{"compound": "amorphous oxide of In and Ga in the atomic ratio 1:2", "system": "Ga atom (bonded to 5 O at 1.85 to 2.06 Å) (the lower in coupling of 2 such), defect-free, melt-quenched sample 5", "method": "r²SCAN with semicore states", "remark": "such values missed their lab check; a learned potential made the glass", "quadrupole coupling C_Q of ⁷¹Ga [MHz]": -23.2}
{"compound": "amorphous In-Ga-Zn-O (In:Ga:Zn = 1:1:2)", "system": "O atom (bonded to 1 In, 1 Ga and 1 Zn; 3.01 Å from the defect) at an O vacancy holding one H (charge -1; as H on metal; the missing O was bonded to 1 In, 1 Ga and 1 Zn; nearest metals Ga at 1.7 Å, In at 2.2 Å, Zn at 2.4 Å, Zn at 3.1 Å and Zn at 3.2 Å)", "method": "LAK on r²SCAN geometries", "remark": "such values missed their lab check; a learned potential made the glass; it may ionize in a larger cell; metals trap two of the electrons, and in HSE06 such forms are almost never as stable as charge +1", "quadrupole coupling C_Q of ¹⁷O [MHz]": 4.88}
{"compound": "N2H4(ads) → NH2NH(ads) + H(ads) on Mo(110) at a N(CH3)2 precoverage of 4.5 nm⁻²", "system": "supercell area of 1.12 nm²", "method": "harmonic transition-state theory on RPBE//rev-vdW-DF2", "remark": "the layer rearranges into a higher form than its reference, and a lower one may exist", "log10 of the backward rate constant in s⁻¹ (300 °C, per site at unit coverages)": -4.2}
{"compound": "lone W adatom on the Sb-alloyed Cu(111) surface, with Sb in 25% of top-layer sites", "method": "PBEsol", "remark": "not checked against measurements; the adatom is metastable, as it's lower once it enters or rearranges the surface; functionals disagree on its spin; the added element's arrangement is assumed", "hopping diffusion barrier in the easiest direction [eV]": 0.560, "barrier for exchange with a surface atom [eV]": 0.820}
{"compound": "initially bare rutile GeO2(110), after adsorbing 8.4 HBr per nm²", "system": "removal of one surface atom as GeBr4(g), 1.07 nm² cell", "method": "rev-vdW-DF2//r²SCAN+rVV10", "remark": "not checked against measurements; a rebuilt layer, which a real surface needn't reach; an upper bound; sensitive to the slab's thickness", "removal energy (at the easiest site found, with any ligands taken from the surface) [eV]": 1.08}
{"compound": "amorphous In₂O₃", "system": "O atom (bonded to 3 In; to 4 In without the defect; 3.78 Å from the defect) at interstitial H (charge -1; as H on metal; nearest metals In at 1.9 Å, In at 2.1 Å, In at 2.9 Å, In at 3.3 Å and In at 3.4 Å)", "method": "r2SCAN", "remark": "not checked against measurements; a learned potential made the glass; usually not the lowest form at this charge; without the cell's charged background, about 0.2 eV higher per unit of positive charge; with the core hole its sign may differ", "initial-state O 1s binding-energy shift (relative to its element's mean in the defect-free film) [eV]": -0.69, "initial-state O 1s binding-energy shift (relative to the same atom without the defect) [eV]": -0.30}
{"compound": "elementary step SiI₂OCH₃* → SiIOCH₃* + I* on the Si-terminated ZrSi₂(021) surface, axes c < a < b", "method": "r²SCAN+rVV10//rev-vdW-DF2", "remark": "not checked against measurements", "reaction energy (each species adsorbed separately) [eV]": -0.73}
{"compound": "clean β-Si₃N₄(0001) surface", "system": "band of the C-H stretch of CH3 bonded to Si (the higher in wavenumber of 2 such; one mode per cell) at the reacting site after the step SiMe3(NMe2) → SiMe3* + NMe2*, 1.5 nm² per periodic cell", "method": "r²SCAN+rVV10", "remark": "not checked against measurements; the product may have lower forms", "infrared intensity (per cell, field normal to the surface) [km/mol]": 0.0}
{"compound": "monolayer of WSe2", "system": "one impact of a neutral 5 eV H atom, incident along the normal, aimed at a point 0.1 Å from the highest W atom, on a line that passes 1.84 Å from Se at the top and 1.87 Å from Se at the top, slab at 0 K, depths below the host's highest atom, negative above it", "method": "r²SCAN molecular dynamics", "remark": "one trajectory, not a mean", "kinetic energy of the slab (at 0.3 fs) [eV]": 0.00, "kinetic energy of the slab (at 2.3 fs) [eV]": 0.00, "kinetic energy of the slab (at 4.3 fs) [eV]": 0.00, "kinetic energy of the slab (at 6.4 fs) [eV]": 0.00, "kinetic energy of the slab (at 8.6 fs) [eV]": 0.00, "kinetic energy of the slab (at 11.4 fs) [eV]": 0.04}
{"compound": "amorphous oxide of In and Zn in the atomic ratio 1:1", "system": "In atom (with a share of the trapped electrons; neighbours O at 2.11, 2.14, 2.26 and 2.46 Å; nearest metal In at 2.83 Å; 1.69 Å from the defect) at an O vacancy with one H 4.6 Å away (charge -1; as H on metal; the missing O was bonded to 3 In and 1 Zn; the metals nearest to the vacant site are In at 1.7 Å, In at 2.3 Å, In at 2.5 Å, In at 2.5 Å and Zn at 3.5 Å)", "method": "r2SCAN", "remark": "a learned potential made the glass; it may ionize in a larger cell; metals trap two of the electrons, and in HSE06 such forms are almost never as stable as charge +1", "gain of s electrons in the atom's sphere (relative to the same atom without the defect)": 0.16}
{"compound": "elementary step SiCl₂N(C(CH₃)(NCH(CH₃)₂))(CH(CH₃)₂)(ads) → SiClN(C(CH₃)(NCH(CH₃)₂))(CH(CH₃)₂)(ads) + Cl(ads) on NiSi(010) with Ni/Si termination, indexed with axes b < a < c", "method": "r²SCAN+rVV10//rev-vdW-DF2", "remark": "the same calculation in rev-vdW-DF2 missed its lab check", "activation barrier from the adsorbed reactant [eV]": 0.22}
{"compound": "wurtzite AlN", "space_group": "P63mc", "system": "Re on Al's site, net spin 4 μB at charge 0 and 5 μB at charge -1, in a metastable form at charge 0", "method": "r2SCAN", "remark": "such values missed their lab check", "relaxation energy (charge 0, from the geometry of charge -1) [eV]": 0.91, "Huang Rhys factor (charge 0, from the geometry of charge -1)": 36, "effective phonon energy (charge 0, along the 0/-1 configuration coordinate) [meV]": 21, "relaxation energy (charge -1, from the geometry of charge 0) [eV]": 0.90, "Huang Rhys factor (charge -1, from the geometry of charge 0)": 34, "effective phonon energy (charge -1, along the 0/-1 configuration coordinate) [meV]": 22}
{"compound": "bilayer of WSiGeN4 (N-Si-N-W-N-Ge-N from the bottom) on WSi2N4 in AbBcBbA BcCaCcB stacking", "system": "stacking listed bottom to top, anions in uppercase, layers strained to a common in-plane lattice constant", "method": "r²SCAN+rVV10", "remark": "not checked against measurements", "interlayer spacing between the facing atomic planes [Å]": 2.999, "electrostatic potential step (vacuum above minus below) [mV]": -410.3, "interlayer shear mode of rigid layers [cm-1]": 15.3, "interlayer breathing mode of rigid layers [cm-1]": 27.3, "electron transfer from the lower layer to the upper [×10¹² cm⁻²]": -2.90}
{"compound": "cubic Al₄Sb₃As", "space_group": "P4̄3m", "system": "F-for-Sb substitution (F_Sb), atomically ordered alloy", "method": "DD-RSH-CAM", "remark": "spin-orbit coupling matters here, and is left out", "transition level above valence band (+2/0) [eV]": 0.33, "transition level below conduction band (+2/0) [eV]": 1.14}
{"compound": "Mo substituting for Ti at the coincidence interface of C54 TiSi₂(001) with Si-terminated 3C-SiC(111)", "system": "a single solute atom per 0.59 nm², 3:7 in-plane cell ratio, misoriented by 10.7°, SiC strained 1.6%/1%, shortest axis taken as a and longest as c", "method": "RPBE", "remark": "not checked against measurements; an idealized interface, with no sites tried inside the SiC", "segregation energy from a substitutional site in bulk TiSi2 (negative if bound) (most stable site) [eV]": 0.01}
{"compound": "6-coordinate surface site on α-AlF₃(011̄2)", "system": "reaction Al(tfac)* + F* + Htfac(g) → Al(tfac)2* + HF(g) (tfac = trifluoroacetylacetonate) at a top Al atom (originally bonded to 6 F), 1.92 nm² slab cell", "method": "RPBE//r²SCAN+rVV10", "remark": "not checked against measurements; a state may be metastable", "reaction energy of the ligand's uptake [eV]": 1.80}
{"compound": "(111) face of bare platinum", "system": "ordered monolayer of the phosphonic acid C11H23O3P (R-PO(OH)2 → RPO3H* + ½ H2, R = undec-10-enyl), 4.28 × 10¹⁴ molecules/cm², 2 per cell", "method": "r²SCAN+rVV10 on rev-vdW-DF2 geometries", "remark": "this kind of calculation missed its lab check; such changes were mostly too negative", "change in work function on coating [eV]": -1.83}
{"compound": "diffusion of the pair of substitutional Mo and a vacancy on Al sites in bulk Al3Sc", "method": "r2SCAN", "remark": "this method missed its lab check", "migration barrier [eV]": 2.04}
{"compound": "cubic Y2O3", "space_group": "Ia-3", "system": "N on O's site, net spin 1 μB at charge +2 and 0 μB at charge +1", "method": "HISS + one-dimensional multiphonon theory with HSE06 coupling", "remark": "one charge is never the lowest (negative U); the spin is unsure; the host also self-traps holes; such values missed their lab check badly, and real capture can be far faster", "direct multiphonon capture cross-section at 300 K (hole capture at charge +1) [cm²]": 1e-22}
{"compound": "gas-phase unimolecular decomposition of the Cr(CO)₅(OH₂) cation to the Cr(CO)₅ cation and neutral H₂O", "method": "ωB97M-V//ωB97X-D3(BJ)", "remark": "not checked against measurements; far from the other functionals; the double hybrid and the other functionals disagree; a ground state's spin is unsure", "dissociation energy at 0 K [eV]": 1.37}
{"compound": "GaSb", "system": "interstitial Mn (Mnᵢ)", "method": "HSE06", "remark": "an unsure finite-size correction; a lower state may be missing; this method missed its lab check on levels", "emission width at 300 K (hole capture at charge +1) [eV]": 0.23}
{"compound": "hydroxylated monoclinic HfO₂ (001) facet with 7.6 μ-OH groups per nm²", "system": "C atom (in C5HF6O2; bonded to 3 F and C; one of 2 alike) of reacted hexafluoroacetylacetone (enol) (split into C5HF6O2 (on Hf) and H (on O)), adsorption density 0.95 nm⁻²", "method": "r²SCAN+rVV10", "remark": "other products may be lower", "bond length C-F [Å]": 1.34, "bond length C-C [Å]": 1.54, "height above the adsorbate-free surface's top heavy atom [Å]": 4.5}
{"compound": "a single Ir adatom on monolayer 1T-PtSe2", "method": "rev-vdW-DF2", "remark": "the same calculation in r2SCAN+rVV10 missed its lab check on metal adatoms; a lower site was missed; the adatom is metastable, as it's lower once it enters or rearranges the surface", "adsorption energy from the free atom (negative if bound) [eV]": -3.939}
{"compound": "trigonal Ni₂Al₃", "space_group": "P3̄m1", "system": "interstitial F (Fᵢ), p(HF) = p(H₂) = 1 bar, assuming no compound formation", "method": "r2SCAN", "remark": "not checked against measurements", "log10 of the solubility in F atoms per host atom (100 °C)": -6.5, "log10 of the solubility in F atoms per host atom (400 °C)": -5.5, "log10 of the solubility in F atoms per host atom (800 °C)": -4.9}